Crystal; Space group; Case; Method; Remark; Result
ordered KCd0.5Zn0.5Bi; P-6m2; -; r²SCAN0; doubtful: the step to a band edge, which was taken from another method's bands, may not hold here; theoretical energy band gap 0.00 eV
ordered Sn0.75Si0.25C; P-43m; -; RPBE; doubtful: the k-points may have missed a band edge, or a crossing of bands; electron band mass 0.58 m_e
Co2NiSi6; P-3m1; at a pressure of 5 GPa; GGA-PBE; -; mean density of states in a window of roughly ±0.2 eV centred on EF 0.230 states/eV per atom
ordered CuS0.5Se0.5; P-6m2; -; GGA-PBEsol; -; lowest zone-center optical phonon frequency (negative if imaginary) 88.38 1/cm
TiMg2SiO6; R3; uniaxial [11-20] strain of +2.4%; GGA-PBEsol; doubtful; electron band mass 3.81 m_e
Cd4Mg2Se3Te3; P3m1; at a pressure of 3 GPa; GGA-PBEsol; -; V/N 28.9 Å³ per atom
PtTi3Si4; Pm; -; PET-OMat-S (machine-learned potential); -; enthalpy of formation -0.59 eV per atom
ordered AlSe0.75S0.25; P3m1; in the Ga4Se3S lattice; PBE+D3(BJ); -; "avg. NN distance rNN 2.432 Å; ⟨d⟩ from the Al site to its 4 NNs 2.463 Å"